With TASK, we obtain for a missing oxygen atom with 2 added hydrogen atoms near the interface of o-Hf$_{0.5}$Zr$_{0.5}$O$_2$(100) on a-SiO$_2$ (3.0 Å into the orthorhombic Hf0.5Zr0.5O2 from interface 1) (remark: one site in one model; a metastable level in HSE06; the passivant doesn't stay bonded at the defect; a nearby site is lower; a lower state of another sort isn't counted; its depth differs with its charge; the same calculation in HSE06 missed its lab check) a (+4/+3) charge transition level above the VBM of orthorhombic Hf$_{0.5}$Zr$_{0.5}$O$_2$ of 3.05 eV. Calculations on a V_O–Cl pair near the orthorhombic Hf$_{0.5}$Zr$_{0.5}$O$_2$(100)/amorphous Al$_2$O$_3$ heterointerface (0.0 Å into the amorphous Al2O3 from interface 1) with HSE (remark: one site in one model; involves a charge at which the stack's own anions bond to each other; this method missed its lab check) yield a (+3/+2) charge transition level above the VBM of orthorhombic Hf$_{0.5}$Zr$_{0.5}$O$_2$ of 0.59 eV.